DFT results

1. Ge dangling bond (backed by three Ge) with added H near the interface of nitrided GeO2 on Ge(001), at a depth of 0.9 Å in the Ge from interface 1: hybrid DFT (HSE06) (remark: one site in one model; shallow levels aren't counted; a lower structure may be missing) stable charge across the gap of Ge 0.00 e
2. F-decorated Ge dangling-bond defect (two Ge-Ge back bonds, one Ge-O back bond) close to the Ge(001)-Al2O3 interface, distance from interface 2 0.2 Å, within Ge, underside (001) face adjoining Al2O3: HISS (remark: one site in one model; shallow levels aren't counted; a lower structure may be missing) stable charge across the gap of Ge 0.00 e
3. a Ge dangling bond (backed by two Ge and one O) with added H near the interface of SiO2 on Ge(001), 0.6 Å into the Ge from interface 1: hybrid DFT (HSE06) (remark: one site in one model; shallow levels aren't counted; a lower structure may be missing) stable charge across the gap of Ge 0.00 e